formula & space group & system & theory & remark & result & expt. \\
\hline
monoclinic Pb$_{4}$O$_{2}$SBr$_{2}$ & C2/m & two-dimensional structure, 2-layer & vdW-DF-cx & - & calculated minimum direct band gap 2.025 eV & - \\
orthorhombic YPdAs(100) surface & Pnma & thickness t = 10.4 Å & PET-OMAD-S (machine-learned potential) & - & surface formation energy 1.3 J m-2 & - \\
Pd3Te2 & Cmcm & (110) surface, 7.4 Å film & r²SCAN & - & surface formation energy 0.7 J m-2 & - \\
Pd2TeSeO6 & Cm & - & rVV10 & - & volumetric mass density 5.672 g/cc; average distance from each atom to its closest neighbor 1.883 Å; cell length a 8.129 Å; lattice parameter b 7.114 Å; lattice angle β of the conventional cell 126.2 deg; mean interatomic distance between selenium and its 3 nearest neighbouring atoms 1.786 Å & - \\
tetragonal Sr$_{2}$Pt$_{3}$AuSi$_{4}$ & P-4m2 & gold-site gallium (Ga$_{\mathrm{Au}}$), 1 in every 4 substituted & r²SCAN & - & ΔE$_{sub}$ 0.0 eV & - \\
orthorhombic distrontium copper trioxide & Immm & oxygen-site chlorine (Cl$_{\mathrm{O}}$) (next to 2 Cu), 1 in every 15 substituted & HISS & doubtful: the cell isn't fully relaxed & mean density of states in a window of roughly ±0.4 eV centred on E$_{F}$ 0.002 states/eV per atom & - \\
tetragonal Ta$_{2}$Pt$_{9}$Al & P4/mmm & neutral tantalum vacancy (V$_{\mathrm{Ta}}$), 24-site supercell & GGA-PBEsol & - & mean density of states in a window of roughly ±0.4 eV centred on E$_{F}$ 0.452 states/eV per atom & - \\
tetragonal CoNi$_{2}$CuAl$_{4}$ & P4mm & neutral copper vacancy (V$_{\mathrm{Cu}}$), 32-site supercell & LDA & doubtful & total spin moment m$_{s}$ of the cell 1.307 μB & - \\
orthorhombic Sc$_{2}$ZrNiCu$_{2}$Ga$_{3}$ & Amm2 & - & HSE06 & - & mean density of states in a window of roughly ±0.4 eV centred on E$_{F}$ 0.366 states/eV per atom & - \\
tetragonal Sr$_{2}$MgIr$_{4}$Ge$_{3}$ & P-4m2 & magnesium-site lithium (Li$_{\mathrm{Mg}}$), 1 in every 4 substituted & MACE-MPA-0 (machine-learned potential) & - & ΔE$_{sub}$ 0.3 eV & - \\
InGa3Se4 & Imm2 & Sb substituting for Se (site 3 of 4), 1 in 16 & r2SCAN+D3(BJ) & - & calculated maximum gap around the Fermi energy 0.767 eV; calculated gap between the highest occupied and lowest unoccupied levels 0.000 eV & - \\
orthorhombic Sr$_{2}$Rh$_{4}$BiSb$_{3}$ & C222 & neutral rhodium vacancy (V$_{\mathrm{Rh}}$) (site 2 of 3), 30-site supercell & GGA-PBEsol & - & mean density of states in a window of roughly ±0.4 eV centred on E$_{F}$ 0.653 states/eV per atom & - \\
orthorhombic Pd$_{2}$Sn(010) surface & - & thickness t = 6.5 Å & GGA-PBEsol & doubtful & mean density of states in a window of roughly ±0.2 eV centred on E$_{F}$ 0.593 states/eV per atom & - \\
trigonal CoAg$_{3}$Cu$_{2}$(11-20) surface & P3m1 & thickness t = 6.8 Å & HSE06 & - & vacuum work function 4.1 eV & - \\
hexagonal Ta$_{3}$Se$_{4}$ & P6$_{3}$/m & - & GGA-PBEsol & - & B$_{0}$ 90 GPa & - \\
triclinic PdNF & P-1 & fluorine-site chlorine (Cl$_{\mathrm{F}}$), 1 in every 12 substituted & r²SCAN & doubtful: it relaxed to a cell whose proportions differ from the given one's by over 8% & ΔE$_{sub}$ 1.4 eV & - \\
rhombohedral In$_{5}$Sn(10-10) surface & R32 & thickness t = 6.6 Å & r²SCAN & doubtful: it includes the strain energy of another functional's geometry & surface formation energy 0.3 J m-2 & - \\
PbClBr & Pnma & (110) surface, 3.9 Å film & r²SCAN & - & ionisation energy 7.2 eV & - \\
cubic zirconium mononitride & - & - & HSE06 & doubtful: it includes the strain energy of another functional's geometry & ΔE$_{f}$ -1.8 eV/atom & formation enthalpy -87 kcal/mol (298 K) \\
tetragonal SrNiGe$_{3}$(100) surface & I4mm & thickness t = 4.3 Å & GGA-PBEsol & - & surface formation energy 0.9 J m-2 & - \\
tetragonal TiCoAl(100) surface & I4mm & thickness t = 7.0 Å & LDA & - & vacuum work function 3.9 eV & - \\
orthorhombic CoPt$_{2}$Cu$_{4}$(100) surface & Immm & thickness t = 5.3 Å & r²SCAN & - & magnetic moment per atom 0.3 μ_B/atom & - \\
rhombohedral Ga$_{4}$AlAs$_{4}$Sb & R3m & - & OFR2 & doubtful: it includes the strain energy of another functional's geometry & ΔE$_{f}$ -0.4 eV/atom & - \\
AlIr$_2$HfSr & I-4m2 & - & MS1 & - & mean density of states in a window of roughly ±0.4 eV centred on E$_{F}$ 0.503 states/eV per atom & - \\